formula & system & method & result \\
\hline
(101) face of α-cristobalite SiO2 with 4.9 OCH3 per square nanometre & recoil ejection of O from the surface, single recoil event of 12.02 eV, O knocked outward at 0° to the surface normal, starting 3.31 Å below the highest atom, 2 O-Si bonds to the substrate, 1.63 nm² supercell at 0 K & r2SCAN molecular dynamics & magnetic moment within the O's atomic spheres (at 4.59 fs) 0.00 μB; magnetic moment within the O's atomic spheres (at 9.95 fs) 0.00 μB; magnetic moment within the O's atomic spheres (at 17.44 fs) 0.38 μB; magnetic moment within the O's atomic spheres (at 26.44 fs) 1.17 μB; magnetic moment within the O's atomic spheres (at 39.94 fs) 1.34 μB; magnetic moment within the O's atomic spheres (at 56.44 fs) 1.39 μB \\
(0001) surface of ruthenium, initially bare, with 7.9 oxygen atoms added per square nanometer & recoil ejection of O from the surface, 0.76 nm² slab at 0 K, outermost O with 3 bonds to substrate Ru, launched at 5.819 eV along the outward normal, single run & r2SCAN molecular dynamics & magnetic moment within the O's atomic spheres (at 6.74 fs) 0.00 μB; magnetic moment within the O's atomic spheres (at 15.64 fs) 0.95 μB; magnetic moment within the O's atomic spheres (at 29.13 fs) 1.28 μB; magnetic moment within the O's atomic spheres (at 43.7 fs) 1.41 μB; magnetic moment within the O's atomic spheres (at 67.7 fs) 1.49 μB \\